First-principles data

When Cs2RbTaS2Se2 (Fmm2) is calculated with DFT (r2SCAN), the mean distance from Cs to its 6 nearest neighbours is 3.618 Å.